| compound | case | method | remark | result |
|---|---|---|---|---|
| Si(111), with one H on each top Si atom | etch step (*Si)2SiCl2 + HCl(g) → (*Si)SiCl3 + *SiH (HCl breaking the Si-Si back bond; once the site has reacted with 1 HCl), 1.15 nm² cell | rev-vdW-DF2//r2SCAN+rVV10 | r2SCAN+rVV10 missed its lab check on barriers | barrier height measured from the adsorbed state 1.63 eV; energy of the TS referenced to the separated reactants 1.42 eV; reverse activation energy 1.80 eV |
| InGaZnO4 in a low-density amorphous state at 5.24 g/cm³ | O atom (bonded to 1 In, 1 Ga and 1 Zn; 3.98 Å from the defect) at interstitial H (charge +1; as a hydroxyl; nearest metals Ga at 2.3 Å, Zn at 2.6 Å, In at 2.6 Å, Zn at 3.1 Å and Zn at 3.4 Å) | LAK on r2SCAN geometries | such values missed their lab check; a learned potential made the glass | ¹⁷O quadrupolar coupling constant C_Q 3.82 MHz |